Crystal  Case  Method  Remark  Result
am-HfO2 with a surface OH concentration of 6.7 per nm²  Hf atom (bonded to 4 F, and to 3 O of the surface) of intact adsorbed HfF4, 0.84 nm⁻² coverage  r2SCAN ΔSCF on r2SCAN+rVV10 geometries  its lab check passed, but had no case like this; one small patch, and a learned potential made the glass; less sure for a transition metal in a compound  binding energy offset of the hafnium 4f7/2 photoemission peak from the substrate's own peak 1.43 eV; initial-state contribution to the Hf 4f7/2 core-level shift relative to the substrate peak 0.97 eV; Hf 4f7/2 final-state shift vs. the substrate line 0.46 eV
α-cristobalite SiO2(101) with 4.9 single silanols per nm²  Hf atom (in C8H21HfN2O; bonded to O and 2 N, and to 2 O of the surface) of the adsorbed product of the step O-Hf(NEt2)3* + H2O → O-Hf(NEt2)2(OH)* + HNEt2 (earlier: Hf(NEt2)4 binds at O-H and loses NEt2 as HNEt2), coverage 0.61 per nm²  PBEsol ΔSCF on r2SCAN+rVV10 geometries  not checked against measurements; the product may have lower forms; less sure for a transition metal in a compound  core-level Hf 4f7/2 binding-energy shift (relative to Hf bonded to 4 N in gaseous Hf(NEt2)4) 1.00 eV